First-principles data

Within mBEEF, a neutral Sb-site vacancy (V_Sb) (site 5 of 6) in InGaAl₄Sb₆ (P1) (supercell size: 24 atoms, reference: pure elements) (remark: doubtful: it includes the strain energy of another functional's geometry) is found to have a formation energy of 3.43 eV.
A neutral Ga antisite on the In site (Ga_In) (site 1 of 2) in ScIn₄GaN₆ (P3) (supercell size: 36 atoms, reference: pure elements) was studied in DFT-PBEsol, where its formation energy equals -1.02 eV.
A neutral S vacancy in Pb2CdSSe2 (I4mm) (30-atom cell, from the pure elements) was studied in DFT-PBEsol, where its formation energy equals 2.12 eV.
Within PET-OMat-S (machine-learned potential), a neutral Hg antisite on the Cu site (Hg_Cu) in Cu₂HgO₄ (I4₁/amd) (supercell size: 28 atoms, reference: pure elements) is found to have a formation energy of 1.78 eV.
Within DFT-PBEsol, a neutral Sc-site vacancy (V_Sc) (site 2 of 2) in Y₂Sc₂GaN₅ (R3m) (supercell size: 30 atoms, reference: pure elements) is found to have a formation energy of 9.83 eV.
Within r2SCAN+D3(BJ)-ATM, a neutral Y antisite on the Rh site (Y_Rh) (site 2 of 3) in La₂YRh₄Sb₃ (P4̄m2) (supercell size: 30 atoms, reference: pure elements) is found to have a formation energy of 0.40 eV.
Within DFT-PBEsol, a neutral N-site vacancy (V_N) (next to 3 Ca, 1 Ge and 2 Sn) in Ca₄Sn₃GeN₈ (R3̄m) (supercell size: 32 atoms, reference: pure elements) is found to have a formation energy of 2.20 eV.
Within DFT-r2SCAN, a neutral I-on-Pb antisite (site 2 of 2) in InPb2I5 (Fmmm) (32-atom cell, from the pure elements) (remark: doubtful: the cell's symmetry or starting geometry may have kept it from a lower structure) is found to have a formation energy of 3.35 eV.
Within DFT-r2SCAN, a neutral Cr-site vacancy (V_Cr) in HfCrPt₆ (P4/mmm) (supercell size: 32 atoms, reference: pure elements) is found to have a formation energy of 1.73 eV.
A neutral Au-site vacancy (V_Au) in Cs₃Au₂I (P4/mmm) (supercell size: 24 atoms, reference: pure elements) was studied in DFT-r2SCAN, where its formation energy equals 0.74 eV.
A neutral Cs vacancy in CsVSe3 (C2221) (40-atom cell, from the pure elements) was studied in DFT-HSE06 (remark: doubtful: it includes the strain energy of another functional's geometry), where its formation energy equals 3.30 eV.
Within DFT-r2SCAN, a neutral Ge-on-Ti antisite (11-fold site) in Ti5Ge2Sb (I4/mcm) (32-atom cell, from the pure elements) is found to have a formation energy of 1.91 eV.